Computed values

[HSE06 + SOC] WMo₂Te₆ (P3m1): undoped electrical conductivity over relaxation time at 600 K = 0.0015 ×10¹⁸ per Ω m s, undoped electrical conductivity over relaxation time at 900 K = 0.041 ×10¹⁸ per Ω m s
[r2SCAN + SOC] NbSe2Br2 (P-1), electrons (remark: The undoped crystal's own electrons and holes change the coefficient by 10 μV/K or more up to 10¹⁸ per cm³ at 900 K, and the second set's often at heavier doping and lower temperature too. Those values hang on the gap, and on giving electrons and holes the same relaxation time. r2SCAN usually makes a gap too narrow. HSE06 gives these bands a gap of 1.84 eV): absolute Seebeck coefficient S(T = 900 K) at doping level N = 1e+18 cm⁻³ = -628 μV/K, absolute Seebeck coefficient S(T = 900 K) at doping level N = 1e+19 cm⁻³ = -536 μV/K, absolute Seebeck coefficient S(T = 900 K) at doping level N = 1e+20 cm⁻³ = -340 μV/K, absolute Seebeck coefficient S(T = 900 K) at doping level N = 1e+21 cm⁻³ = -144 μV/K
[HSE06 + SOC] CuZn₂AlTe₄ (I-42m), hole-type charge carriers: absolute Seebeck coefficient S(T = 600 K) at doping level N = 1e+18 cm⁻³ = 554 μV/K, absolute Seebeck coefficient S(T = 600 K) at doping level N = 1e+19 cm⁻³ = 357 μV/K, absolute Seebeck coefficient S(T = 600 K) at doping level N = 1e+20 cm⁻³ = 176 μV/K, absolute Seebeck coefficient S(T = 600 K) at doping level N = 1e+21 cm⁻³ = 62 μV/K
[r2SCAN+U] NiAsO₄ (I4₁md): specific heat capacity at constant volume cV (T = 298 K) = 0.530 J g⁻¹ K⁻¹